Computed values

| crystal | symmetry | case | functional | remark | result |
|---|---|---|---|---|---|
| silicon (Si) | - | Ge–C complex (Ge_Si–C_i), charge -1, Cs symmetry, local vibrational mode: the highest of 2 | r²SCAN | - | change in harmonic wavenumber when the defect's carbon-12 atom is replaced by carbon-13 -32.0 1/cm |
| 4H-silicon carbide | P63mc, #186 | C–C complex (CSi–CSi), 4H polytype, charge +2, C1 symmetry, local vibrational mode: the highest of 4 found about its light atoms, mainly a stretch of C-C | r²SCAN | the structure may be metastable in r2SCAN; the structure changed as it relaxed; further local modes may be missing | harmonic isotopic shift Δν of the doubly labelled ¹³C₂ defect relative to the ¹²C₂ defect -21.8 1/cm; harmonic frequency shift on substituting ¹³C for ¹²C at a neighbouring site 1.50 Å from the defect C atom -16.4 1/cm |
| IGZO (InGaZnO4) | P2/m, #10 | N on the O site (NO), Ga and Zn ordered in rows, charge +4, C1 symmetry, local vibrational mode: the 2nd highest of 3 found about its light atoms, an asymmetric O-N-O stretch | r²SCAN | its lab check passed, but had no case like this; further local modes may be missing | harmonic ¹⁴N → ¹⁵N isotope shift for the defect N atom -19.4 1/cm |
| α-aluminum oxide | - | Y–H complex (Y_Al–H_i), charge -1, C3 symmetry, local vibrational mode: the highest of 2, an asymmetric Al-H-Y stretch | r²SCAN | rough, as the stretch pulls hard on its neighbours | harmonic frequency shift on replacing the defect's hydrogen with deuterium -711.8 1/cm; harmonic frequency ratio r = ω(H)/ω(D) for deuterium substitution of the defect's hydrogen 1.405 |
| beta-silicon nitride | - | C–P complex (CN–PSi), charge 0, C1 symmetry, local vibrational mode: the highest of 2 | r²SCAN | may lie within the host's longitudinal optical band | change in harmonic wavenumber when the defect's carbon-12 atom is replaced by carbon-13 -30.7 1/cm; Δω_harm (²⁸Si→³⁰Si, one Si at 1.77 Å from defect C) -1.3 1/cm |
| zinc(II) oxide (ZnO) | - | F–N complex (FO–NO), charge 0, Cs symmetry, local vibrational mode: the 2nd highest of 4 | r²SCAN | its lab check passed, but had no case like this | harmonic ¹⁴N → ¹⁵N isotope shift for the defect N atom -18.4 1/cm |
| alpha-quartz SiO2 | P3221 | B on Si's site next to P on Si's site, charge 0, C1 symmetry, local vibrational mode: the highest of 6 | r²SCAN | its lab check passed, but had no case like this | change in harmonic wavenumber when the defect's boron-11 atom is replaced by boron-10 34.7 1/cm; harmonic wavenumber shift Δν for ¹⁸O-for-¹⁶O substitution at one oxygen atom 1.37 Å from the defect's boron -8.9 1/cm |
| HfZrO4 | Pc | interstitial N, polar orthorhombic phase, Hf and Zr in alternate (001) planes, charge -1, at a 3-fold site of O, C1 symmetry, local vibrational mode: the only one, mainly a stretch of O-N | r²SCAN | its lab check passed, but had no case like this | harmonic ¹⁴N → ¹⁵N isotope shift for the defect N atom -15.1 1/cm; harmonic wavenumber shift Δν for ¹⁸O-for-¹⁶O substitution at one oxygen atom 1.47 Å from the defect's nitrogen -24.2 1/cm |
| monoclinic hafnia | - | C on the O site (CO), charge -2, at a 4-fold site of O, C1 symmetry, local vibrational mode: the only one | r²SCAN | its lab check passed, but had no case like this; may lie within the host's longitudinal optical band | change in harmonic wavenumber when the defect's carbon-12 atom is replaced by carbon-13 -25.5 1/cm |
| β-gallium(III) oxide | C2/m, #12 | H interstitial defect (H_i), charge +1, Cs symmetry, local vibrational mode: the highest of 3, mainly a stretch of O-H | r²SCAN | rough, as the stretch pulls hard on its neighbours | harmonic frequency shift on replacing the defect's hydrogen with deuterium -529.1 1/cm; harmonic frequency ratio r = ω(H)/ω(D) for deuterium substitution of the defect's hydrogen 1.351; harmonic wavenumber shift Δν for ¹⁸O-for-¹⁶O substitution at one oxygen atom 1.06 Å from the defect's hydrogen -9.0 1/cm |
| monoclinic zirconium dioxide | - | C interstitial defect (C_i), charge +4, C1 symmetry, local vibrational mode: the highest of 4 | r²SCAN | its lab check passed, but had no case like this; the structure may be metastable in r2SCAN | change in harmonic wavenumber when the defect's carbon-12 atom is replaced by carbon-13 -43.5 1/cm |
| gallium(III) nitride (GaN) | - | Li–H complex (Li_Ga–H_i), charge -1, C3v symmetry, local vibrational mode: the 2nd highest of 6, a bend or wag of H across its bond to N, 2-fold degenerate | r²SCAN | - | change in harmonic vibrational wavenumber on substituting ⁶Li for ⁷Li in the defect 4.3 1/cm |
| HfSiO4 | I41/amd | interstitial H, charge +1, C1 symmetry, local vibrational mode: the highest of 4, mainly a stretch of O-H | r²SCAN | rough, as the stretch pulls hard on its neighbours | harmonic frequency shift on replacing the defect's hydrogen with deuterium -866.5 1/cm; harmonic frequency ratio r = ω(H)/ω(D) for deuterium substitution of the defect's hydrogen 1.373; harmonic wavenumber shift Δν for ¹⁸O-for-¹⁶O substitution at one oxygen atom 1.00 Å from the defect's hydrogen -10.4 1/cm |
| zinc blende Si0.5Ge0.5 | F-43m, #216 | H–O complex (H_i–O_i), an ordered alloy, charge +1, C1 symmetry, local vibrational mode: the 5th highest of 5 found about its light atoms, in a phonon gap | r²SCAN | its lab check passed, but had no case like this; further local modes may be missing | harmonic frequency shift on replacing the defect's hydrogen with deuterium -2.8 1/cm; harmonic frequency ratio r = ω(H)/ω(D) for deuterium substitution of the defect's hydrogen 1.011; Δω_harm (¹⁶O → ¹⁸O at the defect O) -5.2 1/cm |
| disilicon dinitride oxide (Si2N2O) | Cmc21, #36 | N on the O site (NO), charge -1, Cs symmetry, local vibrational mode: the 2nd highest of 2, in a phonon gap | r²SCAN | its lab check passed, but had no case like this; may lie within the host's longitudinal optical band | harmonic ¹⁴N → ¹⁵N isotope shift for the defect N atom -3.8 1/cm |
| bixbyite indium(III) oxide | - | H–O complex (H_i–O_i), charge +1, C1 symmetry, local vibrational mode: the 4th highest of 4, mainly a stretch of O-O | r²SCAN | its lab check passed, but had no case like this | Δω_harm (¹⁶O → ¹⁸O at the defect O) -25.2 1/cm; harmonic ¹⁶O → ¹⁸O isotope shift for an O atom 1.48 Å from the defect O atom -25.4 1/cm |
| molybdenite (molybdenum disulphide) | P63/mmc, #194 | O–W complex (OS–WMo), 2H polytype, at the measured lattice, charge 0, Cs symmetry, local vibrational mode: the highest of 3 | r²SCAN | - | Δω_harm (¹⁶O → ¹⁸O at the defect O) -27.1 1/cm |
| germanium (Ge) | - | C–H complex (C_Ge–H_i), at the measured lattice, charge -1, C3v symmetry, local vibrational mode: the 2nd highest of 4, a bend or wag of H across its bond to C, 2-fold degenerate | r²SCAN | - | harmonic frequency shift on replacing the defect's hydrogen with deuterium -287.5 1/cm; harmonic frequency ratio r = ω(H)/ω(D) for deuterium substitution of the defect's hydrogen 1.372; change in harmonic wavenumber when the defect's carbon-12 atom is replaced by carbon-13 -1.5 1/cm |
| hexagonal lanthana | - | N–H complex (N_O–H_i), charge 0, at a 6-fold site of O, C3v symmetry, local vibrational mode: the 2nd highest of 2, a bend or wag of H across its bond to N, 2-fold degenerate | r²SCAN | - | harmonic frequency shift on replacing the defect's hydrogen with deuterium -227.5 1/cm; harmonic frequency ratio r = ω(H)/ω(D) for deuterium substitution of the defect's hydrogen 1.393 |
| cubic Sc2O3 | Ia-3 | N on O's site next to a vacancy of Sc, charge +2, C1 symmetry, local vibrational mode: the 2nd highest of 3, an asymmetric O-N-O stretch | r²SCAN | its lab check passed, but had no case like this | harmonic ¹⁴N → ¹⁵N isotope shift for the defect N atom -25.8 1/cm; harmonic wavenumber shift Δν for ¹⁸O-for-¹⁶O substitution at one oxygen atom 1.27 Å from the defect's nitrogen -20.0 1/cm |
| gallium(III) arsenide (GaAs) | - | As–C complex (AsGa–CAs), charge -1, C3v symmetry, local vibrational mode: the 2nd highest of 2 | r²SCAN | the cell may be too small | change in harmonic wavenumber when the defect's carbon-12 atom is replaced by carbon-13 -16.6 1/cm |